| compound | symmetry | functional | modulus of rigidity (G) [GPa] | Young's modulus E [GPa] | Poisson's ratio | mass density [g/cm^3] | inverse volume compressibility [GPa] | universal anisotropy index A^U |
|---|---|---|---|---|---|---|---|---|
| SrCaPtZn intermetallic | Amm2, orthorhombic | DFT (r2SCAN) | 19.8 | 51.6 | 0.30 | 6.08 | 42.7 | 0.14 |
| TiNbB₃ (titanium niobium boride) | Cmcm, orthorhombic | DFT (r2SCAN) | 235 | 546 | 0.16 | 5.93 | 266 | 0.08 |